Simulation summary

With rev-vdW-DF2, we obtain for the band of the O-H stretch of OH bonded to Hf and Si (one mode per cell) at the reacting site before the step Hf-O-H* + SiCl4 → Hf-O-SiCl3* + HCl (earlier: HfCl4 binds at O-H and loses Cl as HCl, then H2O replaces the grafted group's Cl with OH, releasing HCl (three times)) on (101) surface of α-cristobalite SiO<sub>2</sub> with 4.9 Q³ silanols/nm² (1.6 nm² supercell) (remark: such values missed their lab check in r2SCAN+rVV10) a wave number (harmonic) of 3574 cm⁻¹.

Calculations on the band of the bend of SiH bonded to Ge and two Si (2 modes per cell) at the reacting site after the step SiH4(g) → SiH3* + H* (at two bonded surface atoms (bare Ge and bare Ge)) on H/Si(110) (H-capped everywhere but the reacting site) (1.3 nm² supercell) with DFT-PBEsol (remark: the product may have lower forms) yield an intensity-weighted centroid of the harmonic frequencies of 590 cm⁻¹.

Calculations on the band of the rock of CH3 bonded to C (mixed with the rock of CH3 bonded to N; rock of CH2 bonded to C and N; the 2nd highest in wavenumber of 4 such; 3 modes per cell) at the reacting site after the step Hf(NEtMe)4 → Hf(NEtMe)3* + NEtMe* on clean β-Si<sub>3</sub>N<sub>4</sub>(0001) surface (1.5 nm² supercell) with r²SCAN+rVV10 (remark: such values missed their lab check in r2SCAN+rVV10; the product may have lower forms) yield an intensity-weighted centroid of the harmonic frequencies of 1111 cm⁻¹ and a harmonic freq. (deuterated, H → D) of 876 cm⁻¹.